DFT results

Within PET-OMat-S (machine-learned potential), Sc3GaSi2 (scandium gallium silicide) in Immm, no. 71 is found to have a frequency of the highest optical mode at Γ in the computed cell of 319.3 cm⁻¹.

Li2MnSnSe4 (lithium manganese tin selenide) in I-4, no. 82 (-3% (001) biaxial strain) was studied in HSE, where its frequency of the highest optical mode at Γ in the computed cell equals 365.6 cm⁻¹, its largest atomic spin magnetic moment equals 4.527 μB, its strain energy Es equals 5.053 meV atom⁻¹ and its average in-plane normal stress (+ tensile, − compressive) equals -1.095 GPa.

Within r²SCAN, K2CaI2Br2 in Cm is found to have a frequency of the highest optical mode at Γ in the computed cell of 193.9 cm⁻¹ and a mixing enthalpy with respect to C2/m K2CaBr4 and C2/m K2CaI4 of 6.214 meV atom⁻¹.

Ag2WS4 (silver tungsten sulfide) in I-42m, no. 121 was studied in r2SCAN+rVV10, where its frequency of the highest optical mode at Γ in the computed cell equals 452.1 cm⁻¹.

Within GGA-PBEsol, Tl2PbCl4 (thallium lead chloride) in C2/m, no. 12 is found to have a frequency of the highest optical mode at Γ in the computed cell of 201.6 cm⁻¹.

Within HSE, BaPbGa2Al2Se8 in P422, no. 89 is found to have a frequency of the highest optical mode at Γ in the computed cell of 401.1 cm⁻¹ and a mixing enthalpy with respect to P4/nbm PbGaAlSe4 and P4/nbm BaGaAlSe4 of 4.184 meV atom⁻¹.

MgFe2O3 (magnesium iron oxide) in Immm, no. 71 was studied in MACE-MPA-0 (machine-learned potential), where its frequency of the highest optical mode at Γ in the computed cell equals 427.7 cm⁻¹.

SrN3Cl in P21/m, no. 11 was studied in HSE, where its frequency of the highest optical mode at Γ in the computed cell equals 2203 cm⁻¹.

Within rVV10, CuCl3 (copper chloride) in C2/m, no. 12 (uniaxial [001] strain of -3.6%) is found to have a frequency of the highest optical mode at Γ in the computed cell of 275.9 cm⁻¹, a largest atomic spin magnetic moment of 0.671 μB, a strain energy Es of 2.192 meV atom⁻¹ and a uniaxial stress σ (positive in tension) of -0.921 GPa.

Within r²SCAN, Cd2SnSiAsSb3 in P1, no. 1 is found to have a frequency of the highest optical mode at Γ in the computed cell of 346.3 cm⁻¹ and a mixing enthalpy with respect to C2 Cd2Sn2AsSb3 and C2 Cd2Si2AsSb3 of 2.488 meV atom⁻¹.

Y2AlInO6 (yttrium aluminum indium oxide) in Cm, no. 8 was studied in r²SCAN, where its frequency of the highest optical mode at Γ in the computed cell equals 729.8 cm⁻¹ and its mixing enthalpy with respect to P63cm YInO3 and P63cm YAlO3 equals -4.663 meV atom⁻¹.

Cu3Au2Sn intermetallic in C2/m, no. 12 was studied in GGA-PBEsol (remark: doubtful: the cells may differ in a second way, such as a distortion that only some of them made, so their differences needn't come from the stated change), where its frequency of the highest optical mode at Γ in the computed cell equals 196.3 cm⁻¹.

W2Mo2Se7S in P1, no. 1 was studied in PET-OMat-S+D3(BJ) (machine-learned potential), where its frequency of the highest optical mode at Γ in the computed cell equals 385.6 cm⁻¹ and its mixing enthalpy with respect to Cm WMoSe4 and Cm WMoS4 equals -0.808 meV atom⁻¹.

Within PET-OMat-S (machine-learned potential), Co2TaSi2 (cobalt tantalum silicide) in Fmmm, no. 69 is found to have a frequency of the highest optical mode at Γ in the computed cell of 541.5 cm⁻¹.

Within DFT-LDA, Rb2NaRhI2Br4 in C2/m, no. 12 is found to have a frequency of the highest optical mode at Γ in the computed cell of 258.7 cm⁻¹.

Within r²SCAN, VFeO3 in R3c (remark: doubtful: the result may have an error that comes from the set-up or the analysis) is found to have a frequency of the highest optical mode at Γ in the computed cell of 534.8 cm⁻¹.

Nb2Ag intermetallic in P4/nmm, no. 129 was studied in PET-OMAD-S (machine-learned potential), where its frequency of the highest optical mode at Γ in the computed cell equals 214.3 cm⁻¹.

Within r²SCAN, Hg4SeS3 in P-43m, no. 215 is found to have a frequency of the highest optical mode at Γ in the computed cell of 257.7 cm⁻¹ and a mixing enthalpy with respect to F-43m HgSe and F-43m HgS of 3.802 meV atom⁻¹.

Within rVV10, Sb2Se2BrCl in Pm, no. 6 is found to have a frequency of the highest optical mode at Γ in the computed cell of 204.9 cm⁻¹ and a mixing enthalpy with respect to P3m1 SbSeCl and P3m1 SbSeBr of 1.770 meV atom⁻¹.

Ni4Al3In5 intermetallic in P-43m, no. 215 was studied in HSE, where its frequency of the highest optical mode at Γ in the computed cell equals 244.5 cm⁻¹ and its mixing enthalpy with respect to Fm-3m NiIn2 and Fm-3m NiAl2 equals 59.39 meV atom⁻¹.

Within PET-MAD-S 1.6 (machine-learned potential), BaSrBi2B2S8 in Cm, no. 8 is found to have a frequency of the highest optical mode at Γ in the computed cell of 908.9 cm⁻¹.

Ga2TeS5 in P1, no. 1 was studied in r²SCAN, where its frequency of the highest optical mode at Γ in the computed cell equals 399.2 cm⁻¹.

Cs5HBr4 in C2/m, no. 12 was studied in r²SCAN, where its frequency of the highest optical mode at Γ in the computed cell equals 448.9 cm⁻¹.

ScIn3N4 (scandium indium nitride) in P-43m, no. 215 was studied in r²SCAN, where its frequency of the highest optical mode at Γ in the computed cell equals 617.6 cm⁻¹ and its mixing enthalpy with respect to F-43m InN and F-43m ScN equals 5.054 meV atom⁻¹.